We ran HISS on TiTa2NbS8 (P2/m) (+5.4% shear strain between [100] and [001]) and found that its density of states within about 0.4 eV of the Fermi level is 0.362 states/eV per atom.